a parallel bilayer of SnS2 in AbC BcA stacking, sites lettered from the bottom, anions in capitals by rev-vdW-DF2 (remark: not checked against measurements; sensitive to the choice of valence shells) -> E − E(AbC AbC) 16.07 meV per unit cell, vertical distance between the nearest atomic planes of adjacent layers 3.038 Å
parallel bilayer of SnSe2 on ZrSe2 midway between AbC AbC and AbC BcA stacking, stacking sequence read from the bottom up, capital letters denote anions, lattice-matched by strain by rev-vdW-DF2 (remark: not checked against measurements; sensitive to the choice of valence shells) -> E − E(AbC AbC) 27.11 meV per unit cell, vertical distance between the nearest atomic planes of adjacent layers 3.121 Å